DFT results

gaseous AlMe2(NC4H8), name: dimethyl(pyrrolidino)aluminium / ωB97M-V//ωB97X-D3(BJ) (remark: the ion is at best metastable) / RMS orbital radius of the additional electron in the relaxed negative ion: 2.8 angstrom